Computed values

Ru9Al (P-6m2), on the lattice of Ru9Co
functional: DFT-PBEsol
mean distance to the closest neighbouring atom: 2.603 Å
average distance from the Al site to its 12 nearest neighbors: 2.636 Å